Computed values

Compound & Space group & System & Method & Remark & Surface energy per unit area [J/m2] & measured \\
\hline
alpha-quartz SiO$_{2}$ & - & (0001) slab, film 9.1 angstroms in thickness & PBE & doubtful: it includes the strain energy of another functional's geometry & 2.22 & SiO2 (quartz, P3121): mean surface energy 0.78 J/m² (powder) \\
Cd3SSe2 & Imm2 & (010) surface, 19.1 Å film & PBE & - & 0.27 & - \\
corundum-type In$_{2}$O$_{3}$ & R$\bar{3}$c, No. 167 & (0001) slab, film 7.4 angstroms in thickness & PET-OMat-S (machine-learned potential) & - & 0.99 & - \\
Ta$_{2}$CAl & R$\bar{3}$m, No. 166 & (11$\bar{2}$0) slab, film 9.2 angstroms in thickness & PBE & doubtful: it includes the strain energy of another functional's geometry & 2.48 & - \\
Ti$_{5}$MoN$_{6}$ & C2/m, No. 12 & (100) slab, film 4.5 angstroms in thickness & r2SCAN & - & 2.97 & - \\
alpha-cristobalite-like CO2 & P41212 & (100) surface, 8.2 Å film & LDA & doubtful: it includes the strain energy of another functional's geometry & 0.10 & - \\
V3Ga & Cmmm & (010) surface, 4.2 Å film & r²SCAN+rVV10 & doubtful: it includes the strain energy of another functional's geometry & 2.18 & - \\
Au2CdHfSn2 & R3m & (11-20) surface, 4.6 Å film & PET-OMAD-S (machine-learned potential) & - & 1.04 & - \\
Mo & - & (110) slab, film 11.1 angstroms in thickness & r²SCAN+D3(BJ)-ATM & - & 3.31 & Mo (bcc, Im-3m): mean surface energy 2.2 J/m² \\
ZrTiO$_{4}$ & P2$_{1}$, No. 4 & (001) slab, film 5.1 angstroms in thickness & PBE & - & 2.04 & - \\
MgYAg & P$\bar{6}$2m, No. 189 & (10$\bar{1}$0) slab, film 19.6 angstroms in thickness & r2SCAN & - & 1.24 & - \\
Pd$_{4}$S & P$\bar{4}$2$_{1}$c, No. 114 & (100) slab, film 10.1 angstroms in thickness & PBE & - & 1.37 & - \\
Y$_{2}$Sc$_{3}$N$_{5}$ & Immm, No. 71 & (010) slab, film 7.0 angstroms in thickness & PBE & - & 1.05 & - \\
TaNbC$_{2}$ & P4/mmm, No. 123 & (110) slab, film 4.5 angstroms in thickness & PBEsol & - & 1.94 & - \\
C54 TiSi$_{2}$ & Fddd, No. 70 & (010) slab, film 6.1 angstroms in thickness & PBE & doubtful: it includes the strain energy of another functional's geometry & 1.87 & - \\
Sr$_{2}$TiSnO$_{6}$ & I4/m, No. 87 & (100) slab, film 5.7 angstroms in thickness & PET-MAD-S 1.6 (machine-learned potential) & - & 1.10 & - \\
Ag$_{2}$ZnSiSe$_{4}$ & I$\bar{4}$, No. 82 & (100) slab, film 12.0 angstroms in thickness & MACE-MPA-0 (machine-learned potential) & - & 0.40 & - \\
W$_{2}$MoSi$_{4}$Ge$_{2}$ & C2, No. 5 & (001) slab, film 6.7 angstroms in thickness & PET-OMat-S (machine-learned potential) & - & 1.39 & - \\
β-ZrSi & Cmcm & (010) surface, 4.9 Å film & PET-MAD-S 1.6 (machine-learned potential) & - & 1.95 & - \\
HfN & P6$_{3}$/mmc, No. 194 & (10$\bar{1}$0) slab, film 8.2 angstroms in thickness & AM05 & doubtful: it includes the strain energy of another functional's geometry & 2.47 & - \\
GaAl$_{3}$Sb$_{4}$ & R3m, No. 160 & (11$\bar{2}$0) slab, film 6.6 angstroms in thickness & LDA & doubtful: it includes the strain energy of another functional's geometry & 0.74 & - \\
Ga$_{3}$AlAs$_{4}$ & Cm, No. 8 & (010) slab, film 6.1 angstroms in thickness & PBE & - & 0.64 & - \\
ScAlCTe & R3m, No. 160 & (11$\bar{2}$0) slab, film 3.8 angstroms in thickness & PBEsol & - & 0.24 & - \\
InAlN$_{2}$ & P3m1, No. 156 & (11$\bar{2}$0) slab, film 9.8 angstroms in thickness & PBEsol+D3 & doubtful: it includes the strain energy of another functional's geometry & 1.82 & - \\
HgZnTe2 & R3m & (11-20) surface, 8.9 Å film & PBEsol & - & 0.21 & - \\
B$_{2}$NP & R3m, No. 160 & (11$\bar{2}$0) slab, film 4.3 angstroms in thickness & PBEsol & - & 1.13 & - \\
GeSiO$_{4}$ & P2$_{1}$, No. 4 & (001) slab, film 21.4 angstroms in thickness & LDA & doubtful: it includes the strain energy of another functional's geometry & 1.72 & - \\
Co2Si-type Ni$_{2}$Ge & - & (010) slab, film 3.8 angstroms in thickness & r2SCAN & doubtful: it includes the strain energy of another functional's geometry & 1.72 & - \\
CdZn$_{4}$Se$_{5}$ & R3m, No. 160 & (11$\bar{2}$0) slab, film 6.1 angstroms in thickness & SCAN & doubtful: it includes the strain energy of another functional's geometry & 0.42 & - \\
Cd$_{2}$SSe & P4/mmm, No. 123 & (110) slab, film 8.3 angstroms in thickness & r²SCAN+rVV10 & doubtful: it includes the strain energy of another functional's geometry & 0.50 & - \\
Ga$_{4}$AlAs$_{5}$ & I$\bar{4}$, No. 82 & (100) slab, film 4.5 angstroms in thickness & PBEsol & - & 1.10 & - \\
TiNbCu$_{2}$ & P4mm, No. 99 & (110) slab, film 4.4 angstroms in thickness & PBEsol & - & 2.06 & - \\